First-principles data

Within PBE, Ti3ScS6 [No. 1] is found to have a density of 3.40 g/cm³, a decomposition energy (negative if stable) of 26 meV atom⁻¹, an E_coh per atom of 5.37 eV/atom and a density of states at the Fermi energy of 0.61 per eV per atom.
Within r²SCAN, AuTb2Ge6 [No. 8] is found to have a density of 8.46 g/cm³ and a density of states at the Fermi energy of 0.277 per eV per atom.
Within r2SCAN+U, CrFe3Li4O8 [No. 12] is found to have a density of 4.32 g/cm³ and a decomposition energy (negative if stable) of 18 meV atom⁻¹.
AlNi3Ti3Si2 [No. 189] was studied in r²SCAN, where its density equals 5.59 g/cm³, its E_coh per atom equals 5.29 eV/atom and its density of states at the Fermi energy equals 0.62 per eV per atom.
As measured, NaAlSiO4 (lo-carnegieite) has a density of 2.513 g/cm³ (294 K). Within r²SCAN, NaAlSiO4 [I-4] is found to have a density of 2.54 g/cm³, a decomposition energy (negative if stable) of 6 meV atom⁻¹ and an E_coh per atom of 5.93 eV/atom.
Cd5Te3Se2 [R3m] was studied in rev-vdW-DF2, where its density equals 5.61 g/cm³ and its decomposition energy (negative if stable) equals 15 meV atom⁻¹.
TlLaF6 [P21/m] was studied in r²SCAN, where its density equals 7.11 g/cm³, its decomposition energy (negative if stable) equals 21 meV atom⁻¹ and its E_coh per atom equals 4.65 eV/atom.
Nb3Ti [No. 123] was studied in PBE, where its density equals 7.58 g/cm³, its decomposition energy (negative if stable) equals 35 meV atom⁻¹, its E_coh per atom equals 6.53 eV/atom and its density of states at the Fermi energy equals 1.80 per eV per atom.
Within PBE, ThMn12-type YFe12 [I4/mmm] is found to have a density of 7.57 g/cm³, a decomposition energy (negative if stable) of 21 meV atom⁻¹, an E_coh per atom of 4.86 eV/atom and a density of states at the Fermi energy of 1.02 per eV per atom.
Within r2SCAN+D4, Pt2COCl4 [No. 2] is found to have a density of 5.20 g/cm³ and a decomposition energy (negative if stable) of 53 meV atom⁻¹.
NbTaN [No. 157] was studied in r²SCAN, where its density equals 11.91 g/cm³, its decomposition energy (negative if stable) equals -4 meV atom⁻¹, its E_coh per atom equals 7.44 eV/atom and its density of states at the Fermi energy equals 0.34 per eV per atom.
Experimentally, LiVO2 (R-3m) has a density of 4.4 g/cm³. LiVO2 [P63mc] was studied in r²SCAN, where its density equals 4.23 g/cm³, its decomposition energy (negative if stable) equals 77 meV atom⁻¹ and its E_coh per atom equals 5.49 eV/atom.
Within r²SCAN, epsilon-silver vanadium oxide is found to have a density of 4.73 g/cm³, a decomposition energy (negative if stable) of 24 meV atom⁻¹ and an E_coh per atom of 5.37 eV/atom.
Within r²SCAN, Zr2TcAl3 [P63/mmc] is found to have a density of 5.75 g/cm³, a decomposition energy (negative if stable) of -26 meV atom⁻¹, an E_coh per atom of 5.34 eV/atom and a density of states at the Fermi energy of 0.53 per eV per atom.
In the lab, NaSe (Li2O2 type, P63/mmc) shows a density of 3.35 g/cm³. sodium diselenide (NaSe) [No. 187] was studied in r²SCAN, where its density equals 3.26 g/cm³, its decomposition energy (negative if stable) equals 25 meV atom⁻¹ and its E_coh per atom equals 2.77 eV/atom.
AgNaI2 [No. 129] was studied in r²SCAN, where its density equals 5.16 g/cm³ and its E_coh per atom equals 2.48 eV/atom.
Au2RhMg3Ho3 [No. 189] was studied in PBE, where its density equals 8.90 g/cm³, its decomposition energy (negative if stable) equals 21 meV atom⁻¹ and its density of states at the Fermi energy equals 0.92 per eV per atom.
In experiments on CrGeTe3 (R-3), the density is 6.091 g/cm³ (trigonal, 293 K, calculated from X-ray cell). CrGeTe3 [R-3] was studied in r2SCAN+rVV10, where its density equals 5.95 g/cm³ and its E_coh per atom equals 3.37 eV/atom.
P-copper tungsten sulfide was studied in r2SCAN+rVV10, where its density equals 4.85 g/cm³, its decomposition energy (negative if stable) equals 41 meV atom⁻¹ and its E_coh per atom equals 4.65 eV/atom.
Ni5SrGe3 [No. 63] (spin polarisation off) was studied in r²SCAN, where its density equals 7.39 g/cm³, its E_coh per atom equals 4.51 eV/atom and its density of states at the Fermi energy equals 0.476 per eV per atom.
Within r2SCAN+rVV10, SnTlF3 [No. 9] is found to have a density of 6.63 g/cm³, a decomposition energy (negative if stable) of 21 meV atom⁻¹ and an E_coh per atom of 3.93 eV/atom.
PdAgKBr6 [No. 146] was studied in r2SCAN+rVV10, where its density equals 4.64 g/cm³, its decomposition energy (negative if stable) equals 67 meV atom⁻¹ and its E_coh per atom equals 2.61 eV/atom.
Al4Pd8Ca [No. 139] was studied in PBE, where its density equals 7.95 g/cm³, its decomposition energy (negative if stable) equals 57 meV atom⁻¹, its E_coh per atom equals 4.25 eV/atom and its density of states at the Fermi energy equals 0.33 per eV per atom.
Cs2Tl7I9 [Fmm2] was studied in PBE, where its density equals 3.52 g/cm³, its decomposition energy (negative if stable) equals 55 meV atom⁻¹ and its E_coh per atom equals 2.34 eV/atom.